Calculated properties

Within rev-vdW-DF2, the Pd_Ir defect 0.6 Å beneath the Si-terminated (011) surface of IrSi (indexed with b < a < c) (remark: this method missed its lab check on pure metals) is found to have a substitutional formation energy E_form (Pd supplied by solid palladium, Ir removed to solid iridium) of -0.32 eV and an E_seg (vs. equivalent site 3.5 Å deep, negative when this site is preferred) of -0.15 eV.
One triplet O2 molecule in amorphous ZrO2 (at one cell's bottleneck, centred 0.95 Å from the nearest atom of the undisturbed glass, closest contact O to Zr 2.18 Å, at the transition state) was studied in r2SCAN+rVV10 (remark: a learned potential made the glass; bonds of the glass change; the search can miss sites where the gas takes an electron or reacts; for the intact gas, which may also react with the glass; the gas reacts beyond the saddle; a structure isn't fully relaxed; the gas is partly an ion, which semilocal DFT favours; some of the gas's spin passes to the glass; the top is approximate, as no saddle converged), where its net charge of the molecule from Bader analysis equals -0.92 e, its spin population on the molecule normalised to that of the free molecule equals 0.38, its molecular bond length d equals 1.379 Å, its maximum atomic displacement of the glass equals 2.03 Å and its glass strain energy equals 4.14 eV.
Within r2SCAN+rVV10, Mg-Ti co-doped h-BN-like Al0.75Sc0.25N (8.33% Mg, 8.33% Ti of cation sites), constrained to be planar (relaxed lattice parameters and positions (zero stress), one Al28Sc12Ti4Mg4N48 SQS, no configurational averaging) is found to have an ECN(Al) of 4.5, an average bond distance of Al to its bonded neighbors of 1.970 Å, an ECN(Ti) of 4.6, an average bond distance of Ti to its bonded neighbors of 1.984 Å, an ECN(Sc) of 4.9 and an average bond distance of Sc to its bonded neighbors of 2.111 Å.
Within r2SCAN+rVV10//rev-vdW-DF2, the reaction RuCp2* → Ru(Cp)* + (Cp)* on Ru(10-15) precovered with 8.9 O per nm² (supercell area of 1.69 nm²) (remark: the same calculation in rev-vdW-DF2 missed its lab check on clean surfaces' barriers; the layer rearranges into a higher form than its reference, and a lower one may exist; an adsorbate's ring lies on the surface, and has nearly left its metal; the layer has a lower arrangement that the search missed; the search may have missed a lower arrangement of the layer) is found to have an activation barrier relative to the adsorbed reactant of 0.55 eV.